Simulation summary

amorphous HfO2 with 6.7 F per nm², bis(cyclopentadienyl)ruthenium adsorbed, 1.19 nm² cell by ωB97M-V//r2SCAN+rVV10 (remark: not checked against measurements; one patch of a glass that a learned potential made; the slab has a lower form) → energy change on adsorption of the intact molecule (negative if bound) -1.21 eV
bare TiN(100), Mo(CO)6 adsorbed, 1.16 nm² cell by rev-vdW-DF2//r2SCAN+rVV10 (remark: not checked against measurements) → energy change on adsorption of the intact molecule (negative if bound) -1.10 eV
clean (0001) facet of Ru, bis(cyclopentadienyl)nickel adsorbed on a full inhibitor layer of aniline (bound by aniline → C6H6N* + ½ H2; 1.9 per nm²), surface cell area 1.57 nm² by rev-vdW-DF2//r2SCAN+rVV10 (remark: not checked against measurements) → energy change on adsorption of the intact molecule (negative if bound) -0.75 eV
Cu$_{2}$O(100) (5.6 bridging OH/nm², a model of copper's native oxide) after O-H* + MoO$_{2}$Br$_{2}$ → O-MoO$_{2}$Br* + HBr, with its product in place, H2 adsorbed, surface cell area 1.43 nm² by optB88-vdW//r2SCAN+rVV10 (remark: not checked against measurements) → energy change on adsorption of the intact molecule (negative if bound) -0.12 eV
native oxide of molybdenum, modeled as amorphous MoO$_{3}$ with 4.1 OH per nm², MoCl5 adsorbed on a full inhibitor layer of pyridine (bound by pyridine → C5H4N* + H*; 2.0 per nm²), less one molecule per cell,, surface cell area 1.46 nm² by r2SCAN+rVV10 (remark: not checked against measurements; its electronic state is in doubt; one patch of a glass that a learned potential made) → energy change on adsorption of the intact molecule (negative if bound) -2.01 eV
hydroxylated wurtzite ZnO(0001) (5.6 bridging OH/nm²), tetrakis(dimethylamido)hafnium adsorbed on a full inhibitor layer of aniline (bound by aniline + OH* → C6H6N* + H2O; 4.9 per nm²), less one molecule per cell,, surface cell area 1.44 nm² by rev-vdW-DF2//r2SCAN+rVV10 (remark: not checked against measurements; the polar slab has an unscreened field) → energy change on adsorption of the intact molecule (negative if bound) -0.62 eV
amorphous SiO2 with 4.1 OH per nm², trihydrido(trimethylamine)aluminium adsorbed on a full inhibitor layer of (dimethylamino)trimethylsilane (bound by SiMe3(NMe2) + H* → SiC3H9* + C2H7N; 2.8 per nm²), less one molecule per cell,, 1.45 nm² cell by r2SCAN+rVV10 (remark: not checked against measurements; one patch of a glass that a learned potential made; the slab has a lower form) → energy change on adsorption of the intact molecule (negative if bound) -0.62 eV
a-Si$_{3}$N$_{4}$ with an areal density of 4.3 per nm² for NH$_{2}$ and 4.3 per nm² for NH, Mo(C6H6)2 adsorbed on a full inhibitor layer of acetylacetone (enol) (bound by Hacac + NH2* → C5H7O2* + NH3; 3.4 per nm²), less one molecule per cell,, surface cell area 1.16 nm² by rev-vdW-DF2//r2SCAN+rVV10 (remark: not checked against measurements; a structure isn't fully relaxed; one patch of a glass that a learned potential made; the slab has a lower form) → energy change on adsorption of the intact molecule (negative if bound) -0.62 eV
H-passivated Si(110) with a single H bonded to every outermost Si atom, GeCl4 adsorbed, surface cell area 1.25 nm² by HSE06-D3(BJ)//r2SCAN+rVV10 (remark: not checked against measurements) → energy change on adsorption of the intact molecule (negative if bound) -0.43 eV
clean (110) facet of W, pentakis(dimethylamido)tantalum adsorbed on a full inhibitor layer of butanethiol (bound by BuSH → C4H9S* + ½ H2; 6.1 per nm²), less one molecule per cell,, surface cell area 1.48 nm² by rev-vdW-DF2//r2SCAN+rVV10 (remark: not checked against measurements; the reference layer relaxed to a lower form) → energy change on adsorption of the intact molecule (negative if bound) -0.58 eV
clean (0001) facet of Co, tetrakis(dimethylamido)hafnium adsorbed on a full inhibitor layer of butylphosphonic acid (bound by BuPO3H2 → PC4H10O3* + ½ H2; 5.4 per nm²), surface cell area 1.47 nm² by optB88-vdW//r2SCAN+rVV10 (remark: not checked against measurements) → energy change on adsorption of the intact molecule (negative if bound) -0.77 eV
clean (111) facet of Cu, tris(dimethylamino)silane adsorbed on a full inhibitor layer of butanethiol (bound by BuSH → C4H9S* + ½ H2; 6.1 per nm²), surface cell area 1.48 nm² by optB88-vdW//r2SCAN+rVV10 (remark: not checked against measurements) → energy change on adsorption of the intact molecule (negative if bound) -0.64 eV
clean (110) facet of Mo, Mo(CO)6 adsorbed on a full inhibitor layer of iodoethane (bound by EtI → C2H5* + I*; 2.6 per nm²), less one molecule per cell,, surface cell area 1.54 nm² by optB88-vdW//r2SCAN+rVV10 (remark: not checked against measurements; it binds more strongly between the inhibitors) → energy change on adsorption of the intact molecule (negative if bound) -0.72 eV
clean (111) facet of Pt, MoCl5 adsorbed on a full inhibitor layer of butanal (bound by butanal → C4H7O* + ½ H2; 5.4 per nm²), surface cell area 1.67 nm² by rev-vdW-DF2//r2SCAN+rVV10 (remark: not checked against measurements; the adsorbed precursor is ionized, so this holds only at about one per cell; the reference layer relaxed to a lower form) → energy change on adsorption of the intact molecule (negative if bound) -0.76 eV
disordered RuO2 layer on Ru(0001), with 3.8 OH per nm² (a model of ruthenium's native oxide), tetrakis(dimethylamido)zirconium adsorbed, 1.57 nm² cell by RPBE//r2SCAN+rVV10 (remark: not checked against measurements; includes a change of the surface's moments; includes a rearrangement of the surface; its electronic state is in doubt; one patch of a glass that a learned potential made) → energy change on adsorption of the intact molecule (negative if bound) -0.39 eV
amorphous Ta2O5 with 4.7 OH per nm², tricarbonyl(trimethylenemethane)ruthenium adsorbed on a full inhibitor layer of butylphosphonic acid (bound by BuPO3H2 + OH* → PC4H10O3* + H2O; 4.7 per nm²), 1.27 nm² cell by HSE06-D3(BJ)//r2SCAN+rVV10 (remark: not checked against measurements; one patch of a glass that a learned potential made; the slab has a lower form) → energy change on adsorption of the intact molecule (negative if bound) -0.51 eV
amorphous WO3 with 4.1 OH per nm² (a model of tungsten's native oxide), carrying the product of O-H* + MoOF4 → O-MoOF3* + HF, H2 adsorbed, 1.46 nm² cell by rev-vdW-DF2//r2SCAN+rVV10 (remark: not checked against measurements; one patch of a glass that a learned potential made; the precursor's own reaction is doubtful) → energy change on adsorption of the intact molecule (negative if bound) -0.17 eV
OH/H-terminated Si$_{0.5}$Ge$_{0.5}$(100) (Si-OH and Ge-H on every dimer, alternating from side to side along the row), tetrakis(dimethylamido)hafnium adsorbed on a full inhibitor layer of (dimethylamino)trimethylsilane (bound by SiMe3(NMe2) + H* → SiC3H9* + C2H7N; 3.3 per nm²), surface cell area 1.22 nm² by HSE06-D3(BJ)//r2SCAN+rVV10 (remark: not checked against measurements; one random arrangement of the alloy) → energy change on adsorption of the intact molecule (negative if bound) -0.62 eV
native cobalt oxide, modelled as wurtzite CoO(0001) with 5.7 bridging OH/nm², H2 adsorbed on a full inhibitor layer of ethanol (bound by EtOH + OH* → C2H5O* + H2O; 5.7 per nm²), surface cell area 1.40 nm² by optB88-vdW//r2SCAN+rVV10 (remark: r2SCAN+rVV10 missed its lab check on layers' densities and losses; includes a rearrangement of the surface; the reference surface relaxed to a lower form; this method nearly closes the oxide's gap) → energy change on adsorption of the intact molecule (negative if bound) -0.07 eV
amorphous TiO2 with 4.1 OH per nm², carrying the product of O-H* + Mo(MeCp)(CO)2(NO) → O-Mo(CO)2(NO)* + MeCpH, H2 adsorbed, surface cell area 1.46 nm² by HSE06-D3(BJ)//r2SCAN+rVV10 (remark: not checked against measurements; one patch of a glass that a learned potential made) → energy change on adsorption of the intact molecule (negative if bound) -0.42 eV